Crystal	Case	Theory	Remark	Change in s-orbital occupation in the atomic sphere relative to the same atom in the defect-free structure
amorphous ternary oxide containing indium and zinc in a mole ratio of 1 to 2	In atom (with a share of the trapped electrons; neighbours O at 2.08, 2.09 and 2.14 Å; nearest metal Zn at 2.77 Å; 1.24 Å from the defect) at an O vacancy (charge 0; the missing O was bonded to 3 In and 1 Zn; nearest metals In at 1.2 Å, Zn at 2.1 Å, In at 2.3 Å, In at 3.1 Å and In at 3.2 Å)	r²SCAN	a learned potential made the glass; the structure isn't a minimum in HSE06	0.14